{"compound": "tetragonal Ga5GeNa", "space_group": "P4/nmm", "method": "r²SCAN+rVV10", "magnetic moment per atom [μB per atom]": 0.00}
{"compound": "orthorhombic Cu2GeS3", "space_group": "C2221", "method": "HSE06", "magnetic moment per atom [μB per atom]": 0.00}
{"compound": "CdCl2", "space_group": "R-3m", "method": "r²SCAN+D4", "magnetic moment per atom [μB per atom]": 0.00}
{"compound": "Ta3Ru4Rh2B6", "space_group": "P1", "method": "r2SCAN", "magnetic moment per atom [μB per atom]": 0.00}
{"compound": "cubic AuBa", "space_group": "Pm-3m", "method": "r2SCAN", "magnetic moment per atom [μB per atom]": 0.00}
{"compound": "HgPt2Te4", "space_group": "Fd-3m", "method": "r²SCAN+rVV10", "magnetic moment per atom [μB per atom]": 0.00}
{"compound": "cubic IrLi2Si", "space_group": "F-43m", "method": "PBEsol", "magnetic moment per atom [μB per atom]": 0.00}
{"compound": "tetragonal ILiTl", "space_group": "P4/nmm", "method": "r2SCAN", "magnetic moment per atom [μB per atom]": 0.00}
{"compound": "NbVO5", "space_group": "P21/m", "method": "r²SCAN+D4", "magnetic moment per atom [μB per atom]": 0.00}
{"compound": "orthorhombic ClScSe", "space_group": "Pmmn", "method": "rev-vdW-DF2", "magnetic moment per atom [μB per atom]": 0.00}
{"compound": "tetragonal CaO8Re2", "space_group": "I-4", "method": "r2SCAN", "magnetic moment per atom [μB per atom]": 0.00}
{"compound": "Na2Cr2O7", "space_group": "C2/m", "method": "r2SCAN", "magnetic moment per atom [μB per atom]": 0.00}
{"compound": "rhombohedral Ba2K2Pt", "space_group": "R3m", "method": "r²SCAN+rVV10", "magnetic moment per atom [μB per atom]": 0.00}
{"compound": "KZr3C2O2", "space_group": "R-3m", "method": "PBEsol", "magnetic moment per atom [μB per atom]": 0.00}
{"compound": "monoclinic K2LuS4Sc", "space_group": "P2/c", "method": "HSE06", "magnetic moment per atom [μB per atom]": 0.00}
{"compound": "triclinic F6Hg2LiSb", "space_group": "P1", "method": "r2SCAN", "magnetic moment per atom [μB per atom]": 0.00}
{"compound": "hexagonal CSbZr2", "space_group": "P63/mmc", "method": "PBEsol", "magnetic moment per atom [μB per atom]": 0.00}
{"compound": "hexagonal BF4Na", "space_group": "P6222", "method": "r²SCAN+rVV10", "magnetic moment per atom [μB per atom]": 0.00}
{"compound": "cubic HgLi2Sn", "space_group": "Fm-3m", "method": "r2SCAN", "magnetic moment per atom [μB per atom]": 0.00}
{"compound": "tetragonal BaCdHTl", "space_group": "P4/nmm", "method": "rev-vdW-DF2", "magnetic moment per atom [μB per atom]": 0.00}
{"compound": "tetragonal Au4Cd2Sr", "space_group": "I4/mmm", "method": "r2SCAN", "magnetic moment per atom [μB per atom]": 0.00}
{"compound": "monoclinic HgO4W", "space_group": "P2/c", "method": "r2SCAN", "magnetic moment per atom [μB per atom]": 0.00}
{"compound": "triclinic C4CdN4S4Zn", "space_group": "P-1", "method": "r2SCAN", "magnetic moment per atom [μB per atom]": 0.00}
{"compound": "trigonal CsO3RbSe", "space_group": "P-3m1", "method": "r2SCAN", "magnetic moment per atom [μB per atom]": 0.00}
{"compound": "LiB3N3Br", "space_group": "P-6", "method": "rev-vdW-DF2", "magnetic moment per atom [μB per atom]": 0.00}
{"compound": "monoclinic N2O5", "space_group": "C2/c", "method": "r²SCAN+rVV10", "magnetic moment per atom [μB per atom]": 0.00}
{"compound": "BaCdInH", "space_group": "P4/nmm", "method": "rev-vdW-DF2", "magnetic moment per atom [μB per atom]": 0.00}
{"compound": "tetragonal Ca2Mg5Pd3", "space_group": "P4/mbm", "method": "r2SCAN", "magnetic moment per atom [μB per atom]": 0.00}
{"compound": "VMnFe2Co2", "space_group": "P3m1", "method": "PBE", "magnetic moment per atom [μB per atom]": 1.39}
{"compound": "hexagonal CuGeSr", "space_group": "P-6m2", "method": "r2SCAN", "magnetic moment per atom [μB per atom]": 0.00}
{"compound": "hexagonal B5Ru3", "space_group": "P-6m2", "method": "r2SCAN", "magnetic moment per atom [μB per atom]": 0.00}
{"compound": "tetragonal Ca6N2SeSi", "space_group": "P4/mmm", "method": "HSE06", "magnetic moment per atom [μB per atom]": 0.00}